With DFT-HSE06, we obtain for Ag₂PtSc (P4/mmm, #123) (under 10 GPa pressure) a lowest zone-centre optic mode frequency (negative when imaginary) of 97.28 cm⁻¹. With r2SCAN+D3(BJ), we obtain for SnAg₅ (P6̄2m, #189) (ε_biax = -1% in the (0001) plane) a mean atomic volume of 17.6 Å³/atom.